Crystal & System & Method & Remark & Core-level Mo 3d5/2 binding energy (from the Fermi level, calibrated to one measured line) [eV] & Core-level Mo 3d5/2 binding-energy shift (relative to the substrate's own line) [eV] & Initial-state part of the Mo 3d5/2 shift (relative to the substrate's own line) [eV] & Final-state (screening) part of the Mo 3d5/2 shift (relative to the substrate's own line) [eV] \\
\hline
bare Mo(110) & surface Mo atom (bonded to 10 Mo, and to As of the adsorbate; 0.1 Å above the adsorbate-free surface's top heavy atom) beside intact adsorbed AsH3, coverage 0.89 per nm² & r2SCAN ΔSCF on r2SCAN+rVV10 geometries & its lab check passed, but had no case like this; at best metastable, as a reacted form is lower & 227.60 & -0.29 & -0.19 & -0.10 \\